Calculated properties

- Si3Ge (Cc): revPBE DOS near E_F (about ±0.2 eV) 0.104 states/eV per atom
- MnP-type NiSi (Pnma), (1 0 0)-oriented surface, 10.3 Å slab: WC DOS near E_F (about ±0.2 eV) 0.385 states/eV per atom
- Sn2GeSi (Cm), (0 1 0)-oriented surface, 11.0 Å slab: LDA (remark: doubtful) DOS near E_F (about ±0.2 eV) 0.360 states/eV per atom
- ZrSeTe (P3m1), sheet, 4 layers: GGA-PBE DOS near E_F (about ±0.2 eV) 0.246 states/eV per atom
- CrMo3N4 (P-3m1), (10-10)-oriented surface, 12.2 Å slab: GGA-PBEsol (remark: doubtful) DOS near E_F (about ±0.2 eV) 0.593 states/eV per atom
- WC-type VN (P-6m2), (11-20) surface, 6.8 Å film: GGA-PBEsol DOS near E_F (about ±0.2 eV) 0.666 states/eV per atom
- Sn4As3 (R-3m), (10-11)-oriented surface, 3.5 Å slab: GGA-PBE (remark: doubtful) DOS near E_F (about ±0.2 eV) 0.394 states/eV per atom
- AlB2-type MgB2: vdW-DF-cx DOS near E_F (about ±0.2 eV) 0.229 states/eV per atom, ⟨v_F⟩ 8.484 10⁵ m/s